Computed values

hybrid DFT (HSE06) gives HgAcRbO3 (P21/m, no. 11) a computed band gap of 3.78 eV.

hybrid DFT (HSE06) gives EuMoP2O8 (P-1, no. 2) a computed band gap of 0.00 eV.

hybrid DFT (HSE06) predicts that WNi2MgO6 (R3, no. 146) has a computed band gap of 3.79 eV.

hybrid DFT (HSE06) predicts that Ta2FeCa2O8 (C2/c, no. 15) has a computed band gap of 3.38 eV.

hybrid DFT (HSE06) gives C8H5NOS2 (Pna21, no. 33) a computed band gap of 3.65 eV.

r2SCAN+rVV10 predicts that C6H8N2O2S (P-1, no. 2) has a computed band gap of 2.79 eV.

r2SCAN+rVV10 predicts that SnCaSr2Se4 (P2/m, no. 10) has a computed band gap of 2.00 eV.

DFT (r2SCAN) gives Sc2RuGeSi (C2/m) a computed band gap of 0.00 eV.